{"compound": "Ge₃Pb", "space_group": "P3m1", "method": "PET-OMAD-S (machine-learned potential)", "elastic modulus C11 [GPa]": 77.62, "elastic modulus C12 [GPa]": 31.32, "elastic modulus C13 [GPa]": 37.16, "elastic modulus C33 [GPa]": 83.17, "elastic modulus C44 [GPa]": -4.55}
{"compound": "CuF₆Ta", "space_group": "P4₂/mcm", "system": "using the NaTaF₆ cell parameters", "method": "PET-MAD-S 1.6 (machine-learned potential)", "elastic modulus C11 [GPa]": 61.99, "elastic modulus C12 [GPa]": 24.08, "elastic modulus C13 [GPa]": 23.42, "elastic modulus C33 [GPa]": 55.66, "elastic modulus C44 [GPa]": -2.14}
{"compound": "RuPt2AgRh4", "space_group": "R-3m", "method": "MACE-MPA-0 (machine-learned potential)", "elastic modulus C11 [GPa]": 238.2, "elastic modulus C12 [GPa]": 178.4, "elastic modulus C13 [GPa]": 100.0, "elastic modulus C33 [GPa]": 245.3, "elastic modulus C44 [GPa]": -59.51}
{"compound": "AuInPd₂", "space_group": "P4₂/mmc", "method": "PET-OMat-S (machine-learned potential)", "elastic modulus C11 [GPa]": 126.6, "elastic modulus C12 [GPa]": 141.1, "elastic modulus C13 [GPa]": 121.6, "elastic modulus C33 [GPa]": 158.9, "elastic modulus C44 [GPa]": 60.41}
{"compound": "FeGa₂Hf₂", "space_group": "P4/mbm", "method": "PET-OMat-S (machine-learned potential)", "elastic modulus C11 [GPa]": -25.34, "elastic modulus C12 [GPa]": 248.8, "elastic modulus C13 [GPa]": 96.94, "elastic modulus C33 [GPa]": 196.7, "elastic modulus C44 [GPa]": 112.9}
{"compound": "cesium hexachlorocerate(IV)", "space_group": "Fm-3m", "method": "PBEsol+U", "remark": "doubtful: the differences between the cells may be largely numerical noise or rounding", "elastic modulus C11 [GPa]": 15.37, "elastic modulus C12 [GPa]": 7.75}
{"compound": "Ag₃Ba₂Se₂Te₂", "space_group": "I4/mmm", "method": "PET-MAD-S 1.6 (machine-learned potential)", "elastic modulus C11 [GPa]": 69.04, "elastic modulus C12 [GPa]": 22.30, "elastic modulus C13 [GPa]": 14.29, "elastic modulus C33 [GPa]": 44.16, "elastic modulus C44 [GPa]": -13.16}
{"compound": "HfW2Se8", "space_group": "P-3m1", "method": "PET-OMAD-S+D3(BJ) (machine-learned potential)", "remark": "doubtful: it relaxed to a cell whose proportions differ from the given one's by over 8%", "elastic modulus C11 [GPa]": 58.89, "elastic modulus C12 [GPa]": 67.13, "elastic modulus C13 [GPa]": 22.54, "elastic modulus C33 [GPa]": 30.82, "elastic modulus C44 [GPa]": 13.27}
{"compound": "Cu₃Ni₂Pd₄Sn₃", "space_group": "P3m1", "method": "PET-OMat-S (machine-learned potential)", "elastic modulus C11 [GPa]": 196.6, "elastic modulus C12 [GPa]": 124.3, "elastic modulus C13 [GPa]": 95.17, "elastic modulus C33 [GPa]": 220.3, "elastic modulus C44 [GPa]": 10.50}
{"compound": "GdHO", "space_group": "R-3m", "system": "using the AcOH cell parameters", "method": "GAM", "elastic modulus C11 [GPa]": 48.19, "elastic modulus C12 [GPa]": 3.04, "elastic modulus C13 [GPa]": -11.76, "elastic modulus C33 [GPa]": -51.73, "elastic modulus C44 [GPa]": 28.16, "largest single-site spin moment (m_max) [μ_B]": 6.718}
{"compound": "NiRu", "space_group": "Pm-3m", "method": "DFT (r2SCAN)", "remark": "doubtful: the cell is unstable against strain in DFT", "elastic modulus C11 [GPa]": 252.0, "elastic modulus C12 [GPa]": 291.8, "elastic modulus C44 [GPa]": 205.3}
{"compound": "Cu₃Ti", "space_group": "Pm-3m", "system": "using the TiPd₃ cell parameters", "method": "DFT (r2SCAN)", "remark": "doubtful", "elastic modulus C11 [GPa]": 55.69}
{"compound": "FeN", "space_group": "F-43m", "system": "on the lattice of ZnN", "method": "SevenNet-0 (machine-learned potential)", "elastic modulus C11 [GPa]": 12.19, "elastic modulus C12 [GPa]": -42.01, "elastic modulus C44 [GPa]": 20.82}
{"compound": "CrMnMoO₆", "space_group": "P312", "method": "MACE-MPA-0 (machine-learned potential)", "remark": "not the ground state", "elastic modulus C11 [GPa]": -3.51, "elastic modulus C12 [GPa]": 428.8, "elastic modulus C13 [GPa]": 150.5, "elastic modulus C33 [GPa]": 290.0, "elastic modulus C44 [GPa]": -241.9}
{"compound": "ordered Ta₀.₅Nb₀.₅Sn₂", "space_group": "I422", "method": "SevenNet-l3i5 (machine-learned potential)", "elastic modulus C11 [GPa]": 104.6, "elastic modulus C12 [GPa]": 58.69, "elastic modulus C13 [GPa]": 77.81, "elastic modulus C33 [GPa]": 140.2, "elastic modulus C44 [GPa]": -7.63}
{"compound": "Ni9AuSn2", "space_group": "P-3m1", "method": "MACE-MPA-0 (machine-learned potential)", "elastic modulus C11 [GPa]": 254.9, "elastic modulus C12 [GPa]": 139.2, "elastic modulus C13 [GPa]": 104.5, "elastic modulus C33 [GPa]": 275.6, "elastic modulus C44 [GPa]": 20.62}
{"compound": "tricopper arsenide", "space_group": "Pm-3m", "method": "DFT (PBEsol)", "remark": "doubtful: the cell is unstable against strain in DFT", "elastic modulus C11 [GPa]": 164.2, "elastic modulus C12 [GPa]": 8.21, "elastic modulus C44 [GPa]": -5.99}
{"compound": "F₆OsPb", "space_group": "R-3", "method": "SevenNet-l3i5 (machine-learned potential)", "elastic modulus C11 [GPa]": 34.17, "elastic modulus C12 [GPa]": 31.03, "elastic modulus C13 [GPa]": 19.40, "elastic modulus C33 [GPa]": 83.69, "elastic modulus C44 [GPa]": -3.19}
{"compound": "Au₂CuTe₄Zr", "space_group": "I-42m", "method": "DFT (r2SCAN)", "remark": "doubtful: the cell is unstable against strain in DFT", "elastic modulus C11 [GPa]": 48.03, "elastic modulus C12 [GPa]": 70.30, "elastic modulus C13 [GPa]": 52.10, "elastic modulus C33 [GPa]": 57.99, "elastic modulus C44 [GPa]": -6.71}
{"compound": "Cu₃NO₃Se", "space_group": "R3c", "method": "MACE-MPA-0 (machine-learned potential)", "elastic modulus C11 [GPa]": 51.00, "elastic modulus C12 [GPa]": 39.19, "elastic modulus C13 [GPa]": 38.79, "elastic modulus C33 [GPa]": 88.59, "elastic modulus C44 [GPa]": -13.43}
{"compound": "GaRh₃", "space_group": "Fm-3m", "method": "DFT (PBEsol)", "remark": "doubtful: the cell is unstable against strain in DFT", "elastic modulus C11 [GPa]": 93.25, "elastic modulus C12 [GPa]": 292.5, "elastic modulus C44 [GPa]": -8.67}
{"compound": "lithium indium oxide", "space_group": "R-3m", "method": "DFT (PBEsol)", "remark": "doubtful: the cell is unstable against strain in DFT", "elastic modulus C11 [GPa]": 177.7, "elastic modulus C12 [GPa]": 67.60, "elastic modulus C13 [GPa]": 55.61, "elastic modulus C33 [GPa]": 257.4, "elastic modulus C44 [GPa]": -12.81}
{"compound": "AuNaS", "space_group": "P6₃/mmc", "method": "DFT (r2SCAN)", "remark": "doubtful: the cell is unstable against strain in DFT", "elastic modulus C11 [GPa]": -16.88, "elastic modulus C12 [GPa]": 226.0, "elastic modulus C13 [GPa]": 16.62, "elastic modulus C33 [GPa]": 40.67, "elastic modulus C44 [GPa]": 9.78}
{"compound": "C₂TaTi₂", "space_group": "P6₃/mmc", "method": "MACE-MPA-0 (machine-learned potential)", "elastic modulus C11 [GPa]": 387.9, "elastic modulus C12 [GPa]": 113.9, "elastic modulus C13 [GPa]": 58.97, "elastic modulus C33 [GPa]": 254.5, "elastic modulus C44 [GPa]": -141.2}
{"compound": "FSeSm", "space_group": "R-3m", "method": "SevenNet-0 (machine-learned potential)", "elastic modulus C11 [GPa]": 34.98, "elastic modulus C12 [GPa]": 67.78, "elastic modulus C13 [GPa]": 43.09, "elastic modulus C33 [GPa]": 64.18, "elastic modulus C44 [GPa]": 11.79}
{"compound": "PtNi4Al5", "space_group": "P4/m", "method": "EAM (force field)", "remark": "doubtful: it relaxed to a cell whose proportions differ from the given one's by over 8%", "elastic modulus C11 [GPa]": 97.73, "elastic modulus C12 [GPa]": 58.24, "elastic modulus C13 [GPa]": 100.2, "elastic modulus C33 [GPa]": 165.3, "elastic modulus C44 [GPa]": 52.02}
{"compound": "sodium hexafluoroplatinate", "space_group": "P-3m1", "method": "DFT (PBEsol)", "remark": "doubtful: the cell is unstable against strain in DFT", "elastic modulus C11 [GPa]": 77.52, "elastic modulus C12 [GPa]": 30.00, "elastic modulus C13 [GPa]": 22.62, "elastic modulus C33 [GPa]": 44.43, "elastic modulus C44 [GPa]": -8.64}
{"compound": "magnesium dichloride", "space_group": "Fm-3m", "method": "PET-OMAD-S (machine-learned potential)", "remark": "doubtful: the cell is unstable against strain in DFT", "elastic modulus C11 [GPa]": 141.2, "elastic modulus C12 [GPa]": 18.84, "elastic modulus C44 [GPa]": -14.91}
{"compound": "Li₃Ru₂Y", "space_group": "P6/mmm", "method": "PET-OMat-S (machine-learned potential)", "elastic modulus C11 [GPa]": 87.89, "elastic modulus C12 [GPa]": 126.3, "elastic modulus C13 [GPa]": 31.11, "elastic modulus C33 [GPa]": 105.5, "elastic modulus C44 [GPa]": 28.10}
{"compound": "Ag₂SrTe₂", "space_group": "P-3m1", "method": "DFT (r2SCAN)", "remark": "doubtful: the cell is unstable against strain in DFT", "elastic modulus C11 [GPa]": 66.58, "elastic modulus C12 [GPa]": 33.65, "elastic modulus C13 [GPa]": 30.83, "elastic modulus C33 [GPa]": 66.03, "elastic modulus C44 [GPa]": -8.28}
{"compound": "Ge₄Pb", "space_group": "R-3m", "method": "PET-OMAD-S (machine-learned potential)", "elastic modulus C11 [GPa]": 83.65, "elastic modulus C12 [GPa]": 32.26, "elastic modulus C13 [GPa]": 37.62, "elastic modulus C33 [GPa]": 88.81, "elastic modulus C44 [GPa]": -7.15}
{"compound": "AgBaGeNaS₄", "space_group": "I-4", "system": "using the NaBaAgSnS₄ cell parameters", "method": "PET-OMat-S (machine-learned potential)", "elastic modulus C11 [GPa]": 32.24, "elastic modulus C12 [GPa]": 39.03, "elastic modulus C13 [GPa]": 21.31, "elastic modulus C33 [GPa]": 37.01, "elastic modulus C44 [GPa]": 14.43}